Simulation summary

one H2 molecule on free-standing graphene with a six-atom hole (one ring), dissociated and chemisorbed by HSE06-D3(BJ) on r2SCAN+rVV10 geometries (remark: one such state, which may not be the lowest) => size of the largest atomic moment that opposes the main one (in its PAW sphere) 0.57 μB, size of the largest atomic moment (in its PAW sphere) 0.57 μB
one Kr atom on free-standing graphene with a six-atom hole (one ring), transition-state structure for through-plane transport by RPBE-D3(0) on r2SCAN+rVV10 geometries => size of the largest atomic moment that opposes the main one (in its PAW sphere) 0.53 μB, size of the largest atomic moment (in its PAW sphere) 0.53 μB
one helium atom on suspended defect-free monolayer 1H-WSe2, transition-state structure for through-plane transport by HSE06-D3(BJ) on r2SCAN+rVV10 geometries (remark: the top may be in a higher spin state) => size of the largest atomic moment that opposes the main one (in its PAW sphere) 0.51 μB, size of the largest atomic moment (in its PAW sphere) 0.51 μB, calculated band gap at Γ for a periodic sheet of 81 atoms 1.40 eV